With r²SCAN, we obtain for zinc pyroarsenate (Zn2As2O7) (space group C2/c, #15) an E_form of -1.5 eV atom⁻¹.
Calculations on Sc2Ni8Al2H (space group C2) (no spin) with r²SCAN yield an E_form of -0.4 eV atom⁻¹.